First-principles data

VTi2Se4Te2 (C2/m) was studied in DFT-HSE06, where its total magnetic moment per atom equals 0.16 μB/atom. Within DFT-HSE06, SnHfF6 (Fm-3m) is found to have a lattice parameter a of 8.810 angstrom, a mass density of 3.994 g cm⁻³ and a mean distance to the closest neighbouring atom of 2.046 angstrom. NiMn2Cr (P4/mmm) was studied in PET-OMat-S (machine-learned potential), where its volume equals 12.2 Å3/atom. Ta5W (Cmmm) was studied in DFT-HSE06 (remark: without LO-TO splitting), where its highest-frequency Γ mode without LO–TO splitting equals 179 cm-1.